Within rev-vdW-DF2//r²SCAN+rVV10, the reaction [C3H7O]* + Ru(tmm)(CO)3 → [C3H7O]Ru(tmm)(CO)2* + CO (Ru(tmm)(CO)3 = tricarbonyl(trimethylenemethane)ruthenium) at a full inhibitor layer of isopropanol (bound by iPrOH → C3H7O* + ½ H2; 5.0 per nm²) on bare TiN(100) (1.78 nm² cell) (remark: not checked against measurements; from a constrained structure, not a true saddle) is found to have an E_TS relative to the separated reactants of 5.85 eV.

Within optB88-vdW//r²SCAN+rVV10, the reaction MoO2Cl2 → MoOCl2* + O* at a full inhibitor layer of ethanol (bound by EtOH → C2H5O* + ½ H2; 6.7 per nm²), less one molecule per cell, on clean (110) surface of tungsten (surface cell area 1.48 nm²) (remark: not checked against measurements; the reference layer relaxed to a lower form; the top may be a constrained point on the way into the layer; the top of the way in, as none of the reaction's own was located) is found to have an E_TS relative to the separated reactants of -0.92 eV and a ΔE_TS, inhibited minus uninhibited surface, each at its best site of 3.37 eV.

Within HSE06-D3(BJ)//r²SCAN+rVV10, the reaction [C8H17S]* + HfCp(NMe2)3 → NMe2* + [C8H17S]Hf(C5H5)(NMe2)2 (HfCp(NMe2)3 = (cyclopentadienyl)tris(dimethylamido)hafnium) at a full inhibitor layer of 1-octanethiol (bound by OctSH + OH* → C8H17S* + H2O; 4.2 per nm²) on amorphous HfO₂ surface with an OH density of 6.7 nm⁻² (surface cell area 1.19 nm²) (remark: not checked against measurements; from a constrained structure, not a true saddle; one patch of a glass that a learned potential made) is found to have an E_TS relative to the separated reactants of 3.58 eV and a surface reaction barrier starting from the adsorbed state of 4.25 eV.